When Y3Ag3Al7Ge in P1 (two widely spaced dopants) is calculated with DFT-HSE06 (remark: doubtful: it includes the strain energy of another functional's geometry), the interaction energy of the pair (negative for attraction) is 0.035 eV.

We ran optB88-vdW on Ta16V2N9 in Cm (two widely spaced dopants) (remark: doubtful: it includes the strain energy of another functional's geometry) and found that its interaction energy of the pair (negative for attraction) is -0.034 eV.

We ran DFT-PBEsol on Mg6La3Zn3AsP8 in P321 (two widely spaced dopants) (remark: doubtful: the cell, or its vacuum, may be too small for this result) and found that its interaction energy of the pair (negative for attraction) is -0.005 eV.

We ran rVV10 on In2Ga6AsSe7 in P1 (intermediate pair) (remark: doubtful: the reference from which the result counts may be unsound) and found that its interaction energy of the pair (negative for attraction) is 0.019 eV.

When Ag4Te11SI4 in P1 (dopants on nearby sites) is calculated with SOGGA (remark: doubtful: it includes the strain energy of another functional's geometry), the interaction energy of the pair (negative for attraction) is -0.105 eV.

When HfNi7Mn8 in Fd-3m (far pair) is calculated with DFT-PBEsol (remark: doubtful), the interaction energy of the pair (negative for attraction) is -0.100 eV.

When ZrSn3S5BrTe2 in Cm (dopants on nearby sites) is calculated with r²SCAN+SOC (remark: doubtful: it includes the strain energy of another functional's geometry), the interaction energy of the pair (negative for attraction) is -0.069 eV.

When Hf2ZrTiAsS7 in P1 (dopants on nearby sites) is calculated with HSE06+D3(BJ) (remark: doubtful: it includes the strain energy of another functional's geometry), the interaction energy of the pair (negative for attraction) is -1.974 eV.

When Bi2Si3O8Br in P1 (two widely spaced dopants) is calculated with DFT-r2SCAN (remark: doubtful: the cells may be in different spin or electronic states, so their differences needn't come from the stated change), the interaction energy of the pair (negative for attraction) is -4.895 eV.

When Ag5SnP2Se8 in P1 (middle pair) is calculated with SevenNet-0 (machine-learned potential), the interaction energy of the pair (negative for attraction) is 0.094 eV.

We ran DFT-PBEsol on ScCu5Ga6Si in P1 (two widely spaced dopants) (remark: doubtful: the reference from which the result counts may be unsound) and found that its interaction energy of the pair (negative for attraction) is -0.056 eV.

When Y7AuO12 in P1 (intermediate pair) is calculated with DFT-PBEsol (remark: doubtful: two programs disagree under PBEsol), the interaction energy of the pair (negative for attraction) is -1.668 eV.

We ran OFR2 on Y4IrSi7 in Cmmm (dopants on nearby sites) (remark: doubtful: it includes the strain energy of another functional's geometry) and found that its interaction energy of the pair (negative for attraction) is 2.889 eV.

When Ag13Al2Ga11O26 in P-1 (two widely spaced dopants) is calculated with DFT-PBEsol, the interaction energy of the pair (negative for attraction) is -0.004 eV.

When Fe4MnSi7 in C2/m (two widely spaced dopants) is calculated with DFT-HSE06 (remark: doubtful: it includes the strain energy of another functional's geometry), the interaction energy of the pair (negative for attraction) is 0.464 eV.

When Ru7SSi8 in P1 (intermediate pair) is calculated with PET-MAD-S 1.6 (machine-learned potential) (remark: doubtful: a label or description may not fit the structure that was computed), the interaction energy of the pair (negative for attraction) is -0.088 eV.

We ran rMS-RPBEl on W4SiSe7 in C2/m (intermediate pair) (remark: doubtful: it includes the strain energy of another functional's geometry) and found that its interaction energy of the pair (negative for attraction) is -0.573 eV.

When Se18S8I in P1 (dopants on nearby sites) is calculated with BEEF-vdW (remark: doubtful: it includes the strain energy of another functional's geometry), the interaction energy of the pair (negative for attraction) is -0.981 eV.

We ran HISS on Cu4Zn2Sn2TeS5Se2 in P1 (two widely spaced dopants) (remark: doubtful: it includes the strain energy of another functional's geometry) and found that its interaction energy of the pair (negative for attraction) is -0.120 eV.

We ran DFT (LDA) on Ca2Co4Ga5Ge in Cm (middle pair) (remark: doubtful: it includes the strain energy of another functional's geometry) and found that its interaction energy of the pair (negative for attraction) is -0.151 eV.

We ran optB88-vdW on Ru2Zn11In in C2 (two widely spaced dopants) (remark: doubtful: it includes the strain energy of another functional's geometry) and found that its interaction energy of the pair (negative for attraction) is -0.040 eV.

When Ta2Nb5MoAsP7 in P1 (far pair) is calculated with optB86b-vdW (remark: doubtful: it includes the strain energy of another functional's geometry), the interaction energy of the pair (negative for attraction) is 0.014 eV.

We ran DFT-HSE06 on Mg4MnNi7 in Cmm2 (dopants on nearby sites) (remark: doubtful: it includes the strain energy of another functional's geometry) and found that its interaction energy of the pair (negative for attraction) is 2.429 eV.

When Sr4Sn2PO7 in Cmm2 (far pair) is calculated with DFT (LDA) (remark: doubtful: it includes the strain energy of another functional's geometry), the interaction energy of the pair (negative for attraction) is -0.998 eV.

When Co8Ga7Ni in Fd-3m (two widely spaced dopants) is calculated with r²SCAN+rVV10 (remark: doubtful: it includes the strain energy of another functional's geometry), the interaction energy of the pair (negative for attraction) is -0.531 eV.

We ran DFT-PBEsol on Li3Ta3O8N in P1 (two widely spaced dopants) (remark: doubtful: the reference from which the result counts may be unsound) and found that its interaction energy of the pair (negative for attraction) is -0.285 eV.

When In2AlGa5As6Sb2 in Pm (dopants on nearby sites) is calculated with DFT-PBEsol, the interaction energy of the pair (negative for attraction) is -0.007 eV.

We ran MACE-MPA-0 (machine-learned potential) on BaSr5TiO8 in P1 (dopants on nearby sites) and found that its interaction energy of the pair (negative for attraction) is -0.112 eV.

We ran MS1 on CdIn5Al6N12 in Amm2 (close pair) (remark: doubtful: it includes the strain energy of another functional's geometry) and found that its interaction energy of the pair (negative for attraction) is 0.064 eV.

When CaCu4Al7Pb in C2 (dopants on nearby sites) is calculated with PET-OMAD-S (machine-learned potential), the interaction energy of the pair (negative for attraction) is 0.061 eV.

We ran r²SCAN+rVV10 on Mg7AuC12 in Cm (two widely spaced dopants) and found that its interaction energy of the pair (negative for attraction) is -0.934 eV.

We ran MS1 on CdIn5Al2Sb8 in C2 (dopants on nearby sites) (remark: doubtful: it includes the strain energy of another functional's geometry) and found that its interaction energy of the pair (negative for attraction) is 0.067 eV.